DFT results

Compound & Case & Functional & Remark & Result \\
\hline
Si(100)-(2×1) surface with every surface dimer terminated by one F per atom & etch step F2(g) → F (on a further Si) + F (on its neighbour Si and the site's own Si), with the surface's Si-Si (the named bond) parted (the first reaction of F2 near the Si-Si back bond of (*Si)2(*SiF)SiF), surface area of 1.18 nm² per cell & r2SCAN+rVV10 & not checked against measurements & adsorption energy before reaction (negative if bound) -0.23 eV; reaction energy referenced to the separated reactants -5.90 eV \\
amorphous SiO$_2$ with an OH coverage of 4.1 nm⁻² & etch step (*O)2Si(OH)2 + H2O(g) → (*O)Si(OH)3 + *OH (H2O breaking the Si-O back bond, with a neighbouring group of the surface as the proton's relay), initial first coordination shell of one Si: four O neighbors at 1.60, 1.63, 1.64, 1.64 Å, in-plane cell area 1.45 nm² & rev-vdW-DF2//r2SCAN+rVV10 & not checked against measurements; one patch of a glass that a learned potential made; one site of one small amorphous model; the surface is metastable, as it has a lower form & adsorption energy before reaction (negative if bound) -0.64 eV; reaction energy referenced to the separated reactants -0.14 eV; reaction energy relative to the separated reactants, at the most favorable site found -0.49 eV \\
bare MgO(100) & etch step SF4(g) → F (on 1 Mg) + SF3 (on 2 Mg and 1 O) (SF4 breaking its S-F bond), 1.41 nm² cell & r2SCAN+rVV10 & not checked against measurements; the path starts from an adduct & reactant adsorption energy (negative if bound) -1.48 eV \\
Cl-covered Si(001)-2×1 & reaction GeH4(g) + Cl* → H* + GeH3Cl(g) (exchange with a surface group; the two bonds swap partners) at a surface Ge atom next to Si, 2.36 nm² cell & rev-vdW-DF2//r2SCAN+rVV10 & not checked against measurements & adsorption energy before reaction (negative if bound) -0.13 eV; energy of reaction between isolated reactants and isolated products 0.04 eV; pre-desorption reaction energy, from separated reactants to adsorbed products 0.10 eV; desorption energy of the gas-phase product -0.06 eV \\
amorphous InGaZnO$_4$ with an OH coverage of 6.9 nm⁻² & etch step *Ga + *OH + HBr(g) → *Ga-Br + H2O(g) (HBr turning OH into H2O, with its Br going to Ga), surface area of 1.16 nm² per cell & RPBE//r2SCAN+rVV10 & not checked against measurements; one patch of a glass that a learned potential made; the surface is metastable, as it has a lower form & adsorption energy before reaction (negative if bound) 0.03 eV; E$_{rxn}$, isolated reactants to isolated products -0.92 eV; energy of the adsorbed product state with respect to the separated reactants -1.25 eV; desorption energy of the volatile product 0.33 eV \\
otherwise H-terminated 4H-SiC(11-20) & reaction C3H8(g) → CH(CH3)2* + H* (dissociative adsorption; CH(CH3)2 goes to the Si atom and H to the C atom) at two bonded surface atoms (bare Si and bare C), A = 1.07 nm² per surface cell & HSE06-D3(BJ)//r2SCAN+rVV10 & not checked against measurements & adsorption energy before reaction (negative if bound) -0.49 eV; energy of reaction, from isolated reactants to product -2.54 eV \\
fluorinated wurtzite ZnO (10-10) surface with an F coverage of 11.9 nm⁻² & ligand transfer F* + SiCl4 → Cl* + SiFCl3, which hands Cl to a top Zn atom (originally bonded to 4 F and 1 O; already with 1 Cl in place of as many F), surface area of 1.34 nm² per cell & rev-vdW-DF2//r2SCAN+rVV10 & not checked against measurements; the surface is metastable, as it has a lower form & adsorption energy before reaction (negative if bound) -0.37 eV; E$_{rxn}$, isolated reactants to isolated products -0.91 eV; energy of the adsorbed product state with respect to the separated reactants -1.25 eV; desorption energy of the volatile product 0.35 eV \\
β-Si$_3$N$_4$(0001) with NH$_2$ and NH coverages of 6.0 and 6.0 nm⁻² & etch step (*N)2SiF2 + MeOH(g) → (*N)SiF2(OCH3) + *NH (MeOH breaking the Si-N back bond; once the site has reacted with 1 HF; the site also has a dative bond to *NH2), simulation cell of 1.50 nm² & r2SCAN+rVV10 & not checked against measurements & reactant adsorption energy (negative if bound) -0.62 eV \\
hydroxylated m-ZrO$_2$(001) with 7.5 bridging OH groups per nm² & reaction O-H* + Zr(NMe2)4 → O-Zr(NMe2)3* + HNMe2 (first ligand exchange), A = 1.07 nm² per surface cell & HSE06-D3(BJ)//r2SCAN+rVV10 & not checked against measurements; crowded by its periodic images & adsorption energy before reaction (negative if bound) -2.49 eV \\
c(4×4)α reconstruction of clean GaAs(001) & reaction SiH4(g) → SiH3* + H* (dissociative adsorption; SiH3 goes to the As atom and H to the Ga atom) at the two atoms of one dimer (bare Ga and bare As), site: central dimer of a block, cell area: 1.28 nm² & HSE06-D3(BJ)//r2SCAN+rVV10 & not checked against measurements & adsorption energy before reaction (negative if bound) -0.46 eV; energy of reaction, from isolated reactants to product -0.69 eV \\
clean m-HfO$_2$(-111) & ligand transfer O* + SO2Cl2 → O-SO2Cl* + Cl*, which hands Cl to a top Hf atom (originally bonded to 6 O), surface area of 1.31 nm² per cell & rev-vdW-DF2//r2SCAN+rVV10 & not checked against measurements & adsorption energy before reaction (negative if bound) -0.67 eV \\
clean Ge(001)-(2×1) surface & reaction SiH3CH3(g) → SiH2CH3* + H* (dissociative adsorption) at neighbouring atoms of two dimers in one row (bare Ge and bare Ge), A = 2.56 nm² per surface cell & r2SCAN+rVV10 & not checked against measurements & adsorption energy before reaction (negative if bound) -0.48 eV; energy of reaction, from isolated reactants to product -1.44 eV \\
H-passivated GaN(000-1) & reaction Al(CH3)3(g) + H* → Al(CH3)2* + CH4(g) (exchange with a surface group; the molecule's C atom bonds to the surface group's H atom, and the rest of the molecule stays on the surface) at a surface N atom, H adatoms at 0.75 per surface atom, 1.05 nm² cell & r2SCAN+rVV10 & not checked against measurements & adsorption energy before reaction (negative if bound) -2.31 eV; energy of reaction between isolated reactants and isolated products -1.68 eV; pre-desorption reaction energy, from separated reactants to adsorbed products -1.88 eV; desorption energy of the gas-phase product 0.20 eV \\